When Sr2Cu4Zn5 [C2/m] is calculated with DFT (r2SCAN), the plasma frequency is 4.06 eV, the rms Fermi velocity is 5.43 ×10⁵ m/s, the resistivity times mean free path is 17.2 ×10⁻¹⁶ Ω m², the lowest plasma frequency is 3.43 eV, the highest plasma frequency is 4.37 eV and the resistivity times mean free path along best axis is 14.8 ×10⁻¹⁶ Ω m².
When monoclinic intermetallic Sc2CuZn2 [C2/m] is calculated with DFT (r2SCAN), the plasma frequency is 3.40 eV, the rms Fermi velocity is 3.32 ×10⁵ m/s, the resistivity times mean free path is 15.6 ×10⁻¹⁶ Ω m², the lowest plasma frequency is 2.37 eV, the highest plasma frequency is 4.56 eV and the resistivity times mean free path along best axis is 9.38 ×10⁻¹⁶ Ω m².
When orthorhombic Nb3CuC (niobium copper carbide) [Cmcm] is calculated with DFT (r2SCAN), the plasma frequency is 3.16 eV, the rms Fermi velocity is 2.63 ×10⁵ m/s, the resistivity times mean free path is 14.1 ×10⁻¹⁶ Ω m², the lowest plasma frequency is 2.21 eV, the highest plasma frequency is 4.06 eV and the resistivity times mean free path along best axis is 9.41 ×10⁻¹⁶ Ω m².
When tetragonal intermetallic HfTi2Fe3 [P4/mmm] is calculated with DFT (r2SCAN), the plasma frequency is 2.92 eV, the rms Fermi velocity is 4.55 ×10⁵ m/s, the resistivity times mean free path is 28.3 ×10⁻¹⁶ Ω m², the lowest plasma frequency is 2.35 eV, the highest plasma frequency is 3.16 eV and the resistivity times mean free path along best axis is 24.4 ×10⁻¹⁶ Ω m².
We ran DFT (r2SCAN) on orthorhombic Ca2Rh2CuSi3 (calcium rhodium copper silicide) [Amm2] and found that its plasma frequency is 3.09 eV, its rms Fermi velocity is 4.44 ×10⁵ m/s, its resistivity times mean free path is 24.3 ×10⁻¹⁶ Ω m², its lowest plasma frequency is 3.06 eV, its highest plasma frequency is 3.14 eV and its resistivity times mean free path along best axis is 24.2 ×10⁻¹⁶ Ω m².
We ran DFT (r2SCAN) on triclinic LaFeGe2 (lanthanum iron germanide) [P-1] and found that its plasma frequency is 1.97 eV, its rms Fermi velocity is 2.77 ×10⁵ m/s, its resistivity times mean free path is 38.4 ×10⁻¹⁶ Ω m², its lowest plasma frequency is 1.54 eV, its highest plasma frequency is 2.20 eV and its resistivity times mean free path along best axis is 30.5 ×10⁻¹⁶ Ω m².
We ran DFT (r2SCAN) on rhombohedral Y2Mn17C3 (yttrium manganese carbide) [R3] and found that its plasma frequency is 1.12 eV, its rms Fermi velocity is 0.91 ×10⁵ m/s, its resistivity times mean free path is 39.0 ×10⁻¹⁶ Ω m², its lowest plasma frequency is 0.97 eV, its highest plasma frequency is 1.19 eV and its resistivity times mean free path along best axis is 35.2 ×10⁻¹⁶ Ω m².
When cubic Ti3CuAl2C (titanium copper aluminum carbide) [Fd-3m] is calculated with DFT (r2SCAN), the plasma frequency is 1.37 eV, the rms Fermi velocity is 1.55 ×10⁵ m/s and the resistivity times mean free path is 43.5 ×10⁻¹⁶ Ω m².